DFT (r2SCAN) predicts that F_O–Al_Ga in InGaZnO₄ (IGZO) (P2/m, no. 10) (Ga/Zn order: rows, defect charge: +1, site: O, coordination: 1 × Ga at 1.94 Å, 3 × In at 2.21–2.23 Å) has a Bader atomic charge at a single Ga site (distance to defect centre: 3.8 Å) of 1.92 e, a Bader atomic charge at a single O site (distance to defect centre: 3.8 Å) of -1.29 e and a Zn Bader charge (mean of 2 atoms, 3.9 Å from defect centre) of 1.33 e.

rev-vdW-DF2 predicts that the band of the Hf-O stretch of OH bonded to Hf (mixed with the motion of the slab's own bonds; torsion of OH bonded to Hf; one mode per cell) at the reacting site before the step O-H* + HfCl4 → O-HfCl3* + HCl on hydroxylated monoclinic HfO2(-111), with 2.3 terminal OH and 2.3 bridging OH per nm² (1.3 nm² cell) has a d_avg of the bonds involved in the stretching mode of 2.050 angstrom.

transition-state theory on optB88-vdW//r2SCAN+rVV10 gives the reaction [C4H7O2]* + Ru(tmm)(CO)3 → [C4H7O2]Ru(tmm)(CO)2* + CO (Ru(tmm)(CO)3 = tricarbonyl(trimethylenemethane)ruthenium) at a full inhibitor layer of butanoic acid (bound by nPrCOOH + OH* → C4H7O2* + H2O; 3.4 per nm²), less one molecule per cell, on amorphous SiO₂ with 4.1 OH/nm² (surface cell area 1.45 nm², p = 10 Pa) (remark: not checked against measurements; an unconfirmed saddle; one patch of a glass that a learned potential made; the separated products may be too high; the slab has a lower form; with estimated vibrations) a base-10 logarithm of the per-site net rate in s⁻¹ at 150 °C, assuming no competing reactions of -12.3, a base-10 logarithm of the per-site net rate in s⁻¹ at 250 °C, assuming no competing reactions of -10.2 and a base-10 logarithm of the per-site net rate in s⁻¹ at 350 °C, assuming no competing reactions of -8.8.